{"compound": "In2GeTe", "space_group": "R-3m", "method": "DFT-HSE06", "theoretical band gap E_g [eV]": 0.00}
{"compound": "La4Ti9Si4O30", "space_group": "C2/m", "system": "neutral O vacancy defect (Vac_O), in the oxygen-rich limit", "method": "DFT-r2SCAN", "formation enthalpy [eV]": 5.58}
{"compound": "SiS2", "space_group": "P42/nmc", "system": "(001) surface", "method": "band alignment (HSE06, as a correction to r2SCAN+rVV10)", "lower of the electron and hole barriers from rutile TiO2 at the HSE06 level [eV]": -2.09, "HSE06 valence band offset E_v(rutile TiO2) − E_v(material) [eV]": -2.09, "CBO with respect to rutile TiO2 (HSE06, lowest-energy surface) [eV]": 1.21}
{"compound": "HgZn3Se4", "space_group": "Pmn21", "system": "Ag at the Hg position (Ag_Hg)", "method": "the study of a defect (r2SCAN+rVV10, against HSE06's band edges)", "defect formation energy at mid-gap under the most favorable growth conditions [eV]": 0.24, "defect formation energy E_f (most stable site, E_F at mid-gap, growth conditions favoring the defect) [eV]": 0.24}
{"compound": "Sc3SiS2", "space_group": "C2/m", "method": "DFT-r2SCAN", "theoretical band gap E_g [eV]": 0.00}
{"compound": "YSb3Se6", "space_group": "P21/m", "method": "r2SCAN+rVV10", "total magnetic moment per atom [μB per atom]": 0.00}
{"compound": "TbSeBr", "space_group": "Pmmn", "system": "H interstitial (H_i)", "method": "the study of a defect (r2SCAN+rVV10, against HSE06's band edges)", "defect formation energy at mid-gap under the most favorable growth conditions [eV]": 1.73}
{"compound": "CrAlSi", "space_group": "I4mm", "method": "DFT-r2SCAN", "remark": "the magnetic order is undecided", "maximum local magnetic moment [μ_B]": 1.28, "spontaneous magnetization [T]": 0.00, "magnitude of the spin polarization at the Fermi level [%]": 0.00, "lowest energy among non-FM spin configurations, referenced to FM [meV per magnetic atom]": -2}